With DFT-r2SCAN, we obtain for an O atom (bonded to 1 In, 1 Ga and 2 Zn; 3.50 Å from the defect) at an O vacancy holding one H (charge -1; as H on metal; the missing O was bonded to 1 In, 1 Ga and 1 Zn; nearest metals In at 1.7 Å, Ga at 1.8 Å, Zn at 2.1 Å, Zn at 2.8 Å and Ga at 3.1 Å) in amorphous InGaZnO4 (cooled at 3 K/ps) (remark: not checked against measurements; a learned potential made the glass; metals trap two of the electrons, and in HSE06 such forms are almost never as stable as charge +1; without the cell's charged background, about 0.2 eV higher per unit of positive charge; with the core hole its sign may differ) an O 1s BE shift (initial state only) vs. mean O BE of the defect-free film of 0.22 eV and an initial-state ΔBE(O 1s) vs. the same atom without the defect of -0.11 eV.